First-principles data

We ran GFN1-xTB (tight binding) on Ag₂PbBr₄ (C2/m) (remark: doubtful: it relaxed to a cell whose proportions differ from the given one's by over 8%) and found that its conduction-band effective mass is 1.32 m_0.

We ran LDA on CsRbO₂ (C222₁) and found that its conduction-band effective mass is 1.01 m_0.

We ran GGA-PBEsol on Ba₃NAs (P6₃/mmc) and found that its conduction-band effective mass is 0.30 m_0.

We ran GGA-PBEsol on MgScNO (Pmma) and found that its conduction-band effective mass is 0.71 m_0.